Simulation summary

## Cs4Mg3Cl10 (Cmce)
r²SCAN results
heat of formation: -2.27 eV/atom

## Sc3SbSe6 (C2/m)
HSE results
heat of formation: -1.48 eV/atom

## Na6LiSc14As7S14(11-22) surface (P-3)
r²SCAN+rVV10 results
surface formation energy: 0.86 J/m2

## AgSbTe2 (silver antimony telluride) (P-421m)
r²SCAN+rVV10 results
heat of formation: -0.05 eV/atom
measured: AgSbTe2 (Fm-3m): formation enthalpy = -44.5 kJ/mol, or -0.115 eV/atom (298 K, EMF)

## zinc-blende germanium carbide (F-43m)
HSEsol results
calculated E_gap: 2.32 eV

## Sc2SnN (P63/mmc)
r²SCAN results
300 K resistivity of 8-nm-wide square nanowires calculated with the r²SCAN functional: 24.8 μΩ cm

## Hf2Ta2C2SbP (P-6m2)
GGA-PBEsol results
K_0: 198 GPa

## Sc3HfTc2Al2(310) surface (Pn-3m)
r²SCAN results
surface formation energy: 2.04 J/m2

## Ta9C5 (R-3m)
GGA-PBEsol results
net magnetization: 0.00 μ_B/atom

## NaCuO2 (sodium cuprate(III)) (Cmcm), (011) face
r²SCAN+U results
surface formation energy: 0.50 J/m2

## WO2F (C2/c)
r²SCAN+U results
cell volume per atom: 14.8 Å³ per atom

## SrCuBS4 (I4/mcm)
r²SCAN results
cell volume per atom: 22.2 Å³ per atom